Computed values

a shorted capacitor of wurtzite Al0.67Sc0.33N (0001) between Al(111) electrodes, 8 cation planes thick, ordered alloy with zigzag chains of the rarer cation, fcc Al strained to fit the film, abrupt single-domain model, polarized from bottom to top, with one N vacancy in the outermost layer at the top interface, one per 55 Å², neutral cell
functional: r2SCAN+rVV10
remark: not checked against measurements; an electrode reconstructed
energy of vacancy formation (uncorrected, N2 reservoir at 0 K): 4.00 eV
Bader electron transfer ΔN (defect → bottom-electrode atoms): 0.04
defect-induced change in total Bader electron population of the top electrode's host atoms: -0.06

shorted MIM capacitor with a wurtzite Al0.67Sc0.33N(0001) dielectric and Mo(110) electrodes, 8 cation planes thick, ordered alloy with zigzag chains of the rarer cation, bcc Mo strained to fit the film, abrupt single-domain model, polarized from bottom to top, with one N vacancy in the outermost layer at the bottom interface, one per 83 Å², neutral cell
functional: PBEsol with a finer k-mesh on r2SCAN+rVV10 geometries
remark: not checked against measurements
energy of vacancy formation (uncorrected, N2 reservoir at 0 K): 2.20 eV

ferroelectric Pca2_1 ZrO2(111) film sandwiched between Ru(0001) electrodes under short-circuit conditions, 6 cation planes thick, hcp Ru strained to fit the film, abrupt single-domain model, polarization counted from cubic fluorite, polarized from bottom to top, with one O vacancy just above cation plane 1 from the bottom (by its place in the cubic fluorite), on a site that is threefold in the bulk, one per 46 Å², neutral cell
functional: r2SCAN+rVV10
remark: not checked against measurements; the vacancy moved to another sort of site, and these values are for that one
energy of vacancy formation (uncorrected, O2 reservoir at 0 K): 3.78 eV
Bader electron transfer ΔN (defect → bottom-electrode atoms): 0.86
defect-induced change in total Bader electron population of the top electrode's host atoms: 0.02

a shorted capacitor of wurtzite AlN (0001) between O-ended IrO2(101) electrodes, 8 cation planes thick, rutile IrO2 strained to fit the film, single domain, polarized from bottom to top, with one N vacancy in the outermost layer at the bottom interface, one per 50 Å², neutral cell
functional: spin-polarized r2SCAN+rVV10 on geometries relaxed without spin
remark: not checked against measurements; an electrode reconstructed
energy of vacancy formation (uncorrected, N2 reservoir at 0 K): 0.11 eV